First-principles data

| Crystal | Symmetry | Theory | Cell volume per atom [Å3/atom] |
|---|---|---|---|
| CaYGa2Si2 | P-6m2, No. 187 | r2SCAN | 20.6 |